First-principles data

Formula	Space group	Functional	Result
Ca2YBiO6	R3	r2SCAN meta-GGA	hole mass (in the ab plane) 7.1 m_e; hole mass (along c) 8.0 m_e
Na2CaPbBr6	R3	r2SCAN+rVV10	hole mass (in the ab plane) 3.3 m_e; hole mass (along c) 5.7 m_e
SiCH2Cl3	P21/c	r2SCAN+rVV10	hole mass (at 3° from the normal to the bc plane) 2.2 m_e; hole mass (along b) 5.5 m_e; hole mass (at 3° from c) 10 m_e
LaPmO$_{2}$Cl$_{2}$	P4mm	r2SCAN meta-GGA	hole mass (in the ab plane) 1.8 m_e; hole mass (along c) 4.1 m_e